## beryllium cadmium magnesium sulfide Be3CdMg3S7 (space group R3m)
DFT (r2SCAN) results
enthalpy of formation: -1.23 eV atom⁻¹

## Cu-Al compound Cu8Al (space group I4/mmm)
MACE-MPA-0 (machine-learned potential) results
elastic stiffness c44: 81.68 GPa
Poisson's ratio (Hill): 0.344
polycrystalline longitudinal elastic wave velocity v_l: 4.821 km s⁻¹
polycrystalline transverse sound velocity: 2.349 km s⁻¹
Debye characteristic temperature from elastic data: 341.3 K

## Cd4S2SeTe (space group P3m1)
MACE-MPA-0 (machine-learned potential) results
incompressibility: 41 GPa

## ZrNbCAs (space group P-3m1), P-3m1 ordered phase, 15% dissimilar pairs
DFT (r2SCAN) results
remark: doubtful
energy per atom referenced to the P-3m1-ordered phase with 10% unlike pairs: 28.39 meV atom⁻¹

## Ni5Cu3 (space group Cmmm)
DFT (r2SCAN) results
volume per atom: 10.8 Å³ per atom

## ordered Cd0.2Mg0.8O (space group I4/mmm)
DFT (r2SCAN) results
volume per atom: 10.3 Å³ per atom

## AgZnGaS3 (space group Cm)
PET-OMAD-S (machine-learned potential) results
lowest Γ-point phonon frequency excluding acoustic modes (imaginary reported as negative): 47.54 cm⁻¹

## Rh-In compound Rh2In3 (space group P-3m1)
DFT (PBEsol) results
electronic DOS in a window of about ±0.2 eV centered on the Fermi energy: 0.643 states/eV per atom
Voigt–Reuss–Hill shear modulus: 48.23 GPa
Young's modulus E in the Hill approximation: 129.0 GPa
elastic stiffness c11: 197.4 GPa
elastic stiffness c12: 101.1 GPa
elastic stiffness c13: 86.29 GPa

## Pd4Ag2ZnCd (space group P4/mmm)
r²SCAN+SOC results
electronic DOS in a window of about ±0.2 eV centered on the Fermi energy: 0.243 states/eV per atom

## NbWZr2S8 (space group P3m1), at 0.5 GPa
GFN1-xTB (tight binding) results
electronic DOS in a window of about ±0.4 eV centered on the Fermi energy: 0.448 states/eV per atom

## Ti4NbC3N2 (space group R-3m)
DFT (r2SCAN) results
a-axis length: 3.059 angstrom
lattice constant c: 37.55 angstrom
density: 5.706 g/cm³
avg. NN distance r_NN: 2.149 angstrom

## Ge6SnSi3C6 (space group Pm), (001) in-plane biaxial strain of +2%
DFT (PBEsol) results
remark: doubtful: the gap is so narrow that the bands may be inverted
harmonic average of the effective mass of holes over crystal directions: 0.454 m0

## neptunium manganese silicide NpMn2Si2 (space group I4/mmm)
PET-OMat-S (machine-learned potential) results
remark: doubtful: it relaxed to a cell whose proportions differ from the given one's by over 8%
volume per atom: 15.1 Å³ per atom

## H6SeSBr2 (space group R3m)
rev-vdW-DF2 results
remark: doubtful
harmonic average of the effective mass of holes over crystal directions: 0.776 m0

## hafnium platinum selenide Hf3PtSe8 (space group P-1), C2/m site ordering
DFT (LDA) results
remark: doubtful: the gap is so narrow that the bands may be crossed or inverted
calculated E_g: 0.03 eV

## magnesium platinum silicide MgPt2Si2 (space group Cmcm)
DFT (PBEsol) results
volume per atom: 16.3 Å³ per atom